First-principles data

K₂PdClF₃ [Amm2] by HSE06 hybrid DFT → calculated direct band gap 3.33 eV
LaBi₂I₅ [P2₁/m] by HSE06 hybrid DFT → calculated direct band gap 1.72 eV
ScCo2B2 [I4/mmm] by r2SCAN meta-GGA → mass per unit volume 6.07 g/cm^3, decomposition energy ΔE_d (compound minus competing phases) -14 meV/atom, E_coh 5.73 eV atom⁻¹, total DOS at the Fermi energy 0.36 per eV per atom
TaBO4 [I-4] by r2SCAN meta-GGA → mass per unit volume 3.93 g/cm^3, decomposition energy ΔE_d (compound minus competing phases) 202 meV/atom, E_coh 6.98 eV atom⁻¹; vs measured: TaBO4 (behierite, I41/amd): density = 7.86 g/cm³
CsRbPd2F6 [Fm-3m] by r2SCAN meta-GGA → average volume per atom 16 Å³/atom
K4Mn3O8 [Pn-3m] by r²SCAN+U → average volume per atom 15 Å³/atom
LaRh₄B₄ [P4₂/n] by r2SCAN meta-GGA → ΔE_f -0.7 eV atom⁻¹
Co₃BeGa₂ [P4/mmm] by r2SCAN meta-GGA → net spin moment 0.0 μB/atom
Zn3SnO2N2 [Pm] by HSE06 hybrid DFT → calculated band gap 1.0 eV
TlInSb₂O₈ [Imm2] by r²SCAN+rVV10 → net spin moment 0.0 μB/atom
KBOS [Ima2] by HSE06 hybrid DFT → calculated band gap 3.9 eV
Mn₂FeAsO₈ [Cmmm] by r²SCAN+U → net spin moment 0.0 μB/atom
Sr2CrRuO6 [I4/m] by r2SCAN meta-GGA → average volume per atom 12 Å³/atom
Rh₃AlC [Pm3̄m] by r2SCAN meta-GGA → average volume per atom 13 Å³/atom
LiHB₂O₄ [Pc] by r2SCAN meta-GGA → ΔE_f -2.3 eV atom⁻¹
YbYH₃ [Fd3̄m] by r2SCAN meta-GGA → largest local moment 0.25 Bohr magnetons, spontaneous magnetization 0.16 T, absolute value of the spin polarization at E_F 63 %, magnetic energy difference ΔE = E_other − E_FM (lowest-energy other order) 10 meV per magnetic atom